Compound  Case  Method  Remark  ΔE relative to the most stable form with 3m site symmetry [eV]  Mean nearest-neighbour distance of chlorine [Å]  Minimum nearest-neighbour distance of Cl [Å]  Longest bond distance from Cl to its first coordination shell [Å]  Cl displacement from the substitutional site [Å]  Total magnetic moment per dopant [Bohr magnetons]
chlorine-doped 2H-MoSe$_{2}$ (P63/mmc) at a doping concentration of 2.0×10²¹ cm⁻³ (6.25% of Se sites)  bulk layered crystal, periodic array of neutral dopants, at the undoped r2SCAN+rVV10 lattice, a competing form, site symmetry m  r²SCAN+rVV10  not checked against measurements  0.01  2.565  2.499  2.696  0.11  0.96